Computed values

With DFT (r2SCAN), we obtain for Na1 Sn1 (space group I213) a total magnetic moment per atom of 0.00 μB per atom.

With optB86b-vdW, we obtain for palladium phosphide sulfide (space group Pbcn) a total magnetic moment per atom of 0.00 μB per atom.

Calculations on Bi2 Cs1 F7 (space group Cmmm) with DFT (PBEsol) yield a total magnetic moment per atom of 0.00 μB per atom.

Calculations on Li2 Na1 Sb1 (space group Fm-3m) with DFT (r2SCAN) yield a total magnetic moment per atom of 0.00 μB per atom.

Calculations on As3 K3 Sr2 (space group I4cm) with r2SCAN+rVV10 yield a total magnetic moment per atom of 0.00 μB per atom.

With DFT (r2SCAN), we obtain for Mo1 Sc2 Tc7 Zr2 (space group R3m) a total magnetic moment per atom of 0.00 μB per atom.

With DFT (r2SCAN), we obtain for Cs1 H1 Na2 Se2 (space group I4mm) a total magnetic moment per atom of 0.00 μB per atom.

With DFT (r2SCAN), we obtain for As1 Ga3 S2 (space group P3m1) a total magnetic moment per atom of 0.00 μB per atom.

With r2SCAN+rVV10, we obtain for CaMgGeO4 (space group Pnma) a total magnetic moment per atom of 0.00 μB per atom.

Calculations on SbSeBr (space group Pnma) with HSE06+D3 yield a total magnetic moment per atom of 0.00 μB per atom.

Calculations on LuTeI (space group P3m1) with r2SCAN+rVV10 yield a total magnetic moment per atom of 0.00 μB per atom.

With DFT (r2SCAN), we obtain for PdSiAs (space group P213) a total magnetic moment per atom of 0.00 μB per atom.

Calculations on Cu2 Lu1 Si2 (space group I4/mmm) with r2SCAN+rVV10 yield a total magnetic moment per atom of 0.00 μB per atom.

Calculations on cuprous sulfate (space group Fddd) with r2SCAN+D4 yield a total magnetic moment per atom of 0.00 μB per atom.

With DFT (r2SCAN), we obtain for Ca3 N3 Ni2 (space group I4/mmm) a total magnetic moment per atom of 0.00 μB per atom.

With DFT (r2SCAN), we obtain for Ag1 Mo6 S8 (space group R-3) a total magnetic moment per atom of 0.00 μB per atom.

With DFT (r2SCAN), we obtain for Co1 Ga2 Pa1 (space group Cmcm) a total magnetic moment per atom of 0.00 μB per atom.

With r2SCAN+D4, we obtain for 2H-CdI2 (space group P-3m1) a total magnetic moment per atom of 0.00 μB per atom.

With DFT (r2SCAN), we obtain for Al1 Ir3 Sc2 (space group P-3m1) a total magnetic moment per atom of 0.00 μB per atom.

With vdW-DF3-opt2, we obtain for InGe2SCl (space group P3m1) a total magnetic moment per atom of 0.00 μB per atom.

Calculations on B2 Mn1 Pa1 (space group Pnma) with DFT (r2SCAN) yield a total magnetic moment per atom of 0.00 μB per atom.

Calculations on K2 Nb1 O6 Sb1 (space group I4/mmm) with DFT (r2SCAN) yield a total magnetic moment per atom of 0.00 μB per atom.

With DFT (r2SCAN), we obtain for Na1 S1 Tl1 (space group R-3m) a total magnetic moment per atom of 0.00 μB per atom.

With r2SCAN+D4, we obtain for F2 Hg2 O3 S1 (space group Pm) a total magnetic moment per atom of 0.00 μB per atom.